First-principles data

With ωB97X-D3(BJ), we obtain for the gas-phase reaction HfCpCl3 + Si(NH2)(OSiH3)3 → Hf(NHSi(OSiH3)3)CpCl2 + HCl (second reactant: a molecular model of an amino group on oxide; surface modeled: silicon oxynitride) (remark: the new group bends back onto the metal, which a surface may not allow) a new Hf–N bond length in the first product of 2.08 Å, a MBO of the newly formed Hf–N bond in product 1 of 0.95 and a Hf Hirshfeld charge (first product) of 0.59 e.
With B3LYP-D4/C-PCM, we obtain for the second intermediate in the aqueous cleavage of the Hf-N bond of HfF3-NHHf(OH)3 (a cluster model of the oxidised surface of a nitride of Hf) by HF2⁻ (3 further explicit waters, etchant at 1 mol/L, a path on which the metal first binds the new group; at this point: with the bond whole and a new group other than water on the metal) a Hf(central)–N(leaving) bond length of 2.294 Å.